{"compound": "CdMgO4Zn2", "space_group": "#156", "method": "DFT (PBEsol)", "hole mass (harmonic mean over directions) [m_e]": 0.605}
{"compound": "C2H4N2S2", "space_group": "#14", "method": "rVV10", "formation energy [eV/atom]": 0.0}
{"compound": "BeTe7Zn6", "space_group": "#146", "method": "PET-OMAD-S (machine-learned potential)", "elastic constant C44 [GPa]": 22.08, "Poisson's ratio (Hill average)": 0.284, "longitudinal speed of sound in a polycrystal [km/s]": 3.840, "transverse speed of sound in a polycrystal [km/s]": 2.111, "elastic Debye temperature [K]": 233.3}
{"compound": "wurtzite-stannite Cu2Se4SiZn", "system": "at a pressure of 0.5 GPa", "method": "MACE-MPA-0 (machine-learned potential)", "volume [Å³/atom]": 22}